DFT results

Crystal	Symmetry	Functional	Remark	Formation energy referenced to the Fdd2 phases of Ag₂O₃ and Ag₂S₃ [meV/atom]
Ag₄O₃S₃	P1, triclinic	r2SCAN meta-GGA	doubtful: the cell and its end members may not have kept one structure	46.59